DFT results

Calculations on Ag2ZnSiS4 (Pmn21) with r2SCAN (remark: signs depend on the cell's orientation) yield a second-harmonic generation coefficient d33 of 14.2 pm/V, a second-harmonic generation coefficient d32 of -5.97 pm/V and a second-harmonic generation coefficient d31 of -1.63 pm/V.

Calculations on Ag2Cu2TiS4 (I-42m) with r2SCAN (remark: signs depend on the cell's orientation) yield a second-harmonic generation coefficient d14 of 41.9 pm/V.

Calculations on Al2CuAgTe4 (#82) with r2SCAN (remark: signs depend on the cell's orientation) yield a second-harmonic generation coefficient d14 of -42.9 pm/V and a second-harmonic generation coefficient d31 of 8.51 pm/V.

Calculations on RbMgCO3F (#189) with r2SCAN (remark: signs depend on the cell's orientation) yield a second-harmonic generation coefficient d11 of -0.77 pm/V.

With r2SCAN, we obtain for GaS (gallium(II) sulfide) (#160) (remark: signs depend on the cell's orientation) a second-harmonic generation coefficient d22 of 19.5 pm/V, a second-harmonic generation coefficient d33 of -1.62 pm/V and a second-harmonic generation coefficient d31 of -0.77 pm/V.

With r2SCAN, we obtain for Li2BeSiO4 (lithium beryllium silicate) (#20) (remark: signs depend on the cell's orientation) a second-harmonic generation coefficient d14 of 0.10 pm/V.

Calculations on CdAsP (#24) with r2SCAN (remark: signs depend on the cell's orientation) yield a second-harmonic generation coefficient d14 of -4.95 pm/V.

With r2SCAN, we obtain for Cu2YLaO2Se2 (#99) (remark: signs depend on the cell's orientation) a second-harmonic generation coefficient d31 of -4.42 pm/V and a second-harmonic generation coefficient d33 of -0.65 pm/V.

With r2SCAN, we obtain for SmK2P2S7 (#5) (remark: signs depend on the cell's orientation) a second-harmonic generation coefficient d16 of -5.33 pm/V, a second-harmonic generation coefficient d22 of 3.66 pm/V, a second-harmonic generation coefficient d14 of -1.04 pm/V and a second-harmonic generation coefficient d23 of 0.91 pm/V.

Calculations on La2Cu2O2TeS (P4mm) with r2SCAN (remark: signs depend on the cell's orientation) yield a second-harmonic generation coefficient d33 of -4.22 pm/V and a second-harmonic generation coefficient d31 of 2.13 pm/V.

With r2SCAN, we obtain for SrIn(BF4)F2 (P1) (remark: signs depend on the cell's orientation) a second-harmonic generation coefficient d11 of 2.06 pm/V, a second-harmonic generation coefficient d16 of -1.61 pm/V, a second-harmonic generation coefficient d33 of 1.44 pm/V, a second-harmonic generation coefficient d14 of 0.61 pm/V, a second-harmonic generation coefficient d13 of 0.49 pm/V and a second-harmonic generation coefficient d31 of -0.42 pm/V.

Calculations on CH3NH3AsO2·H2O (#4) with r2SCAN (remark: signs depend on the cell's orientation) yield a second-harmonic generation coefficient d22 of 0.45 pm/V, a second-harmonic generation coefficient d23 of 0.21 pm/V, a second-harmonic generation coefficient d14 of 0.19 pm/V and a second-harmonic generation coefficient d16 of -0.07 pm/V.